rev-vdW-DF2 predicts that HCN* on Si-terminated t-WSi2(112) (remark: the surface itself rearranges) has a shortest C-Si distance (adsorbate C, surface Si) of 1.89 Å, a shortest C-W distance (adsorbate C, surface W) of 2.24 Å, a shortest N-Si distance (adsorbate N, surface Si) of 1.83 Å, a shortest N-W distance (adsorbate N, surface W) of 2.21 Å, a C-H bond length of the adsorbed species of 1.09 Å and a C-N bond length of the adsorbed species of 1.44 Å.
rev-vdW-DF2 gives CH2 adsorbed on the Si-terminated NbSi2(10-12) surface a shortest C-Si distance (adsorbate C, surface Si) of 1.91 Å, a shortest C-Nb distance (adsorbate C, surface Nb) of 2.52 Å, a shortest H-Nb distance (adsorbate H, surface Nb) of 2.22 Å and a length of the longest C-H bond within the adsorbed species of 1.14 Å.
rev-vdW-DF2 predicts that HCO adsorbed on Si-terminated C54-TiSi2(111) (remark: some starts fell apart, so it may be short-lived) has a shortest C-Si distance (adsorbate C, surface Si) of 1.81 Å, a shortest C-Ti distance (adsorbate C, surface Ti) of 2.27 Å, a shortest O-Si distance (adsorbate O, surface Si) of 1.81 Å, a shortest O-Ti distance (adsorbate O, surface Ti) of 2.20 Å, a C-H bond length of the adsorbed species of 1.09 Å and a C-O bond length of the adsorbed species of 1.39 Å.
rev-vdW-DF2 predicts that adsorbed CHOH on the Si-terminated (011) surface of MnP-type RhSi (axis convention b < a < c) has a shortest C-Si distance (adsorbate C, surface Si) of 1.86 Å, a shortest C-Rh distance (adsorbate C, surface Rh) of 2.33 Å, a C-H bond length of the adsorbed species of 1.10 Å, a C-O bond length of the adsorbed species of 1.35 Å and an O-H bond length of the adsorbed species of 0.99 Å.